Within r²SCAN+rVV10, a loss peak (mostly the C-H stretch of CH bonded to two C and Ru) in the infrared difference spectrum (after less before, reacting groups only, field normal to the surface, 20 cm-1 line width) of the step O-Ru(C5H5)* + H2O + H2O → O-Ru(OH)* + CpH + H2O (earlier: RuCp2 binds at O-H and loses Cp as CpH) on α-cristobalite SiO2(101) slab bearing 4.9 single silanols (≡Si-OH) per square nanometer of surface (cell area 1.6 nm²) (remark: such values missed their lab check in r2SCAN+rVV10; the product may have lower forms) is found to have a vibrational frequency in the harmonic approximation of 3216 cm-1.
Ti on Hf's site next to interstitial O in HfO2 in Pca21 (charge +2, at a 3-fold site of O, C1 symmetry, local vibrational mode: the highest of 2, mainly a stretch of O-O) was studied in DFT (r2SCAN) (remark: its lab check passed, but had no case like this), where its vibrational frequency in the harmonic approximation equals 913 cm-1, its ω_harm (¹⁸O substituted for ¹⁶O at both defect O atoms) equals 888 cm-1 and its harmonic LVM frequency (¹⁸O instead of ¹⁶O on one atom 1.46 Å away from the defect oxygen) equals 890 cm-1.
Within rev-vdW-DF2, the band of the rock of NH2 bonded to Si (mixed with the motion of the slab's own bonds; the higher in wavenumber of 2 such; one mode per cell) at the reacting site before the step N-H* + HfCl4 → N-HfCl3* + HCl on amorphous Si3N4 surface carrying 4.3 × 10¹⁴ NH2/cm² and 4.3 × 10¹⁴ NH/cm² (cell area 1.2 nm²) (remark: such values missed their lab check in r2SCAN+rVV10; one small patch, and a learned potential made the glass) is found to have a vibrational frequency in the harmonic approximation of 928 cm-1.